At the DFT-r2SCAN level, a germanium–nitrogen defect pair (Ge_{Al}–Nᵢ) in wurtzite aluminum nitride (charge -2) shows a Bader charge of N (one atom 5.0 Å from the defect's centre) of -2.41 e.
At the DFT-r2SCAN level, the Al-rich antiphase boundary on (1 0 0) with displacement vector 1/2[1 -1 1] in CsCl-type NiAl shows a radius of the largest interstitial hole, to the nearest nucleus of 1.72 Å.
At the DFT-r2SCAN level, wurtzite BeO doped with 41.7% Mg on the cation sites (stress-free, one quasi-random Be28Mg20O48 cell) (remark: not checked against measurements) shows a lattice constant a of 2.974 Å and a lattice constant c of 4.588 Å.
At the CCSD(T)//ωB97X-D3(BJ) level, the F⁻ + ClF₄⁺ ion-pair channel of gas-phase ClF₅ under electron impact (remark: not checked against measurements) shows a thermochemical threshold energy at 0 K of 9.42 eV.